First-principles data

interstitial F at the Σ11 (113)[1-10] symmetric tilt grain boundary in L12 Al3Sc, 0.9 solute atoms per nm² by RPBE (remark: not checked against measurements) → lowest segregation energy relative to the same kind of site in bulk Al3Sc (negative if bound) -1.18 eV